DFT results

formula, space group, system, method, remark, result
interstitial K near the interface of SiO2 on Si(001) (model 2), -, "0.4 Å into the amorphous SiO2 from interface 1, bonded to 6 O at charge +1", HSE06, one site in one model, "M_tot (spin) for charge state +1 0.00 μB; closest-neighbor bond length of the K atom, to O, charge state +1 2.642 Å; net atomic charge on the K atom from IAO population analysis, charge state +1 0.87 e"
non-crystalline Ga-Zn oxide of metal composition Ga:Zn = 1:2, -, "O atom (bonded to 1 Ga and 3 Zn at 1.86 to 2.19 Å), defect-free, quenched sample 7", r2SCAN, "such values missed their lab check; a learned potential made the glass; the sign means little, as η is near 1", C_Q (e²qQ/h) of ¹⁷O 3.16 MHz; EFG asymmetry parameter η 0.90
zinc-blende GaP, F-43m, "S on P's site next to interstitial H, charge 0", r2SCAN, "such values missed their lab check, which had only other elements; one k-point can split like atoms by about 0.3 eV", "initial-state chemical shift of the phosphorus 2p binding energy, referenced to the perfect lattice, for the atom with the higher value of 2 distinct kinds lying 4.5 Å from the centre of the defect 0.08 eV; initial-state ΔBE(P 2p) vs. defect-free crystal (single atom at r = 6.0 Å from defect center) -0.12 eV"
gas-phase ion-pair formation e⁻ + Y(iPr)Cl2 → YCl2⁻ + iPr⁺ + e⁻, -, -, r2SCAN-D4//ωB97X-D3(BJ), not checked against measurements, "E_th (thermochemical, 0 K) 8.68 eV"